First-principles data

A Mo dopant on a W site in hexagonal W2Cr2CN3 (space group P-6m2, No. 187) (25% Mo-doped) was studied in r2SCAN, where its density of states within about 0.4 eV of the Fermi energy equals 0.560 states/eV per atom.
TiRuCoGe (space group F-43m) was studied in WC, where its density of states within about 0.2 eV of the Fermi energy equals 0.512 states/eV per atom, its average Fermi velocity equals 2.444 10⁵ m/s, its spin polarisation of the electronic states near the Fermi level equals 80.36 % and its maximum local spin moment equals 0.785 Bohr magnetons.
The (100) surface plane of tetragonal rubidium palladium hydride Rb2PdH4 (space group I4/mmm, No. 139) (film thickness 15.0 Å) was studied in r2SCAN, where its valence band maximum below the vacuum level equals 4.7 eV.
Within HSE06, the (100) surface plane of orthorhombic Ni2AuZn intermetallic (space group Pmmn, No. 59) (film thickness 6.4 Å) (remark: doubtful: it includes the strain energy of another functional's geometry) is found to have a surface formation energy of 1.4 J/m².
Within SevenNet-0 (machine-learned potential), tetragonal Ir3Cu intermetallic (space group P4/mmm, No. 123) is found to have an E_form of 0.1 eV per atom.
Neutral Mg on the Te site in monoclinic Mg2TeO5 (space group C2/c, No. 15) (relative to the pure elements, supercell of 48 atoms) was studied in r2SCAN, where its ΔE_f equals 3.3 eV.
trigonal silver rhodium bromide Ag2RhBr6 (space group P-31m, No. 162) was studied in rVV10 (remark: without LO-TO splitting), where its highest-frequency Γ mode without LO–TO splitting equals 226 cm^-1.
Within PBEsol, orthorhombic LaPt2Ga intermetallic (space group Pnma, No. 62) is found to have a density of states within about 0.4 eV of the Fermi energy of 0.508 states/eV per atom.
Within r2SCAN+D3(BJ), the (11-20) surface of Ca2Zn2SiGe (space group P-6m2) (4.2 Å film) is found to have a surface formation energy of 1.3 J/m².
alpha-MgCl2 (space group R-3m) was studied in rSCAN (remark: doubtful: it includes the strain energy of another functional's geometry), where its E_form equals -2.2 eV per atom. Measurements on MgCl2 (R-3m) find a formation enthalpy of -641.3 kJ/mol (chlormagnesite, 298.15 K).
Within r2SCAN+SOC, the (110) surface plane of tetragonal Ti2NbPd intermetallic (space group P4/mmm, No. 123) (film thickness 9.0 Å) is found to have a work function of 4.2 eV.
Within r2SCAN, Zr3Co2Cu3 (space group P-62m) is found to have an a-axis lattice constant of 6.612 Å, a lattice constant c of 3.290 Å, a mass density of 7.759 g cm⁻³, an average nearest-neighbor distance ⟨d_NN⟩ of 2.582 Å and a closest atom–atom distance of 2.571 Å.
A Zr dopant on an Y site in rhombohedral calcium yttrium scandium telluride Ca4Y3ScTe8 (space group R-3m, No. 166) (1/6 substitution) was studied in PBEsol, where its density of states within about 0.4 eV of the Fermi energy equals 0.446 states/eV per atom.
Within r2SCAN, neutral Co on the Cu site (site 4 of 5) in orthorhombic Co2NiCu5 intermetallic (space group Pmm2, No. 25) (32-atom supercell) is found to have a mean outward NN displacement Δr around the defect of -0.003 Å and a maximum host-atom displacement of 0.030 Å.
Within TASK, the (100) surface plane of tetragonal rhenium chromium oxide ReCr2O6 (space group P42/mnm, No. 136) (film thickness 9.0 Å) is found to have a maximum local spin moment of 3.092 Bohr magnetons.
Within SCAN0, trigonal radium cadmium arsenide RaCd2As2 (space group P-3m1, No. 164) is found to have a computed band gap of 1.5 eV.